Pb3Sn3S4Se2 (P3m1, no. 156) by r2SCAN => lattice parameter a 4.208 Å, c-axis lattice parameter 20.86 Å, density ρ 6.561 g/cm³, ⟨d_NN⟩ 2.897 Å, min. Pb–1NN distance 2.894 Å, largest Pb–ligand distance in the first coordination shell 3.104 Å
Ba2MnO2Cl2 (I4/mmm, no. 139) by r2SCAN+rVV10 (remark: not the ground state) => maximum spin magnetic moment on a single atom 4.294 Bohr magnetons
B2PN (P-4m2) by r2SCAN => volume 9 Å^3/atom
Sr2PtP (Amm2, no. 38) by r2SCAN => electron-phonon coupling constant λ 0.704, electron MFP at 300 K 2.802 nm
Sr2Cr3As2O2 (I-4m2, no. 119), (001)-plane biaxial strain: -2% by HSEsol => volume 16 Å^3/atom
Ba3Ti2S6 (I4/mmm, no. 139), (001)-plane biaxial strain: -0.5% by PBEsol => volume 24 Å^3/atom
Nb2IrCo5 (Amm2, no. 38) by r2SCAN => formation energy -0.1 eV/atom
BeZn3Te4 (P-43m, no. 215), (001)-plane biaxial strain: +1.5% by r2SCAN => min. optical phonon freq. at Γ (imag. as negative) 60.69 cm^-1, average electronic part of the relative permittivity 7.603, isotropically averaged refractive index n(λ → ∞) 2.757, linear birefringence (e-ray index minus o-ray index) -0.032